First-principles data

AM05 run on CdSe (P6_3/mmc, No. 194) (remark: doubtful: it includes the strain energy of another functional's geometry) finished: energy relative to wurtzite = 153.8 meV per atom
LAK run on ZnSe (P6_3/mmc, No. 194) finished: energy relative to wurtzite = 422.1 meV per atom
rev-vdW-DF2 run on BN (P-6m2, No. 187) finished: energy relative to wurtzite = -16.46 meV per atom
PET-MAD-S 1.6 (machine-learned potential) run on B1 SiC finished: energy relative to wurtzite = 786.0 meV per atom